orthorhombic AgInBr2 (space group Cmcm, orthorhombic) was studied in HSEsol, where its E_f equals -0.54 eV per atom.

rhombohedral NaPt2Se3 (space group R-3m, rhombohedral) was studied in r2SCAN+rVV10, where its E_f equals -0.63 eV per atom.

Within HSE06, triclinic NaLi5B2N4 (space group P-1, triclinic) is found to have an E_f of -0.79 eV per atom.

tetragonal CuMgF4 (space group I4_1md, tetragonal) was studied in r²SCAN, where its E_f equals -2.81 eV per atom.

Within r2SCAN+rVV10, monoclinic (C4H8O2)(Br2) (space group C2/m, monoclinic) is found to have an E_f of -0.31 eV per atom.

Sn2TeS6 (space group P-31m) was studied in r2SCAN+rVV10, where its E_f equals -0.31 eV per atom.

trigonal RhTeI (space group P3m1, trigonal) was studied in r2SCAN+rVV10, where its E_f equals -0.40 eV per atom.

Within PBEsol, tetragonal CaRu2P2 (space group I4/mmm, tetragonal) is found to have an E_f of -0.98 eV per atom.

geikielite (MgTiO3) (space group R-3) was studied in r²SCAN, where its E_f equals -3.26 eV per atom. When it is measured, the formation enthalpy is -1572.6 kJ/mol (298.15 K, solution calorimetry).

Within r²SCAN, Y2Hg (space group Pnma) is found to have an E_f of -0.47 eV per atom.

Within r²SCAN, trigonal Rb3NaBe2F8 (space group P-3m1, trigonal) is found to have an E_f of -3.30 eV per atom.

Within r2SCAN+rVV10, orthorhombic TlAlCrF7 (space group Cmcm, orthorhombic) is found to have an E_f of -3.21 eV per atom.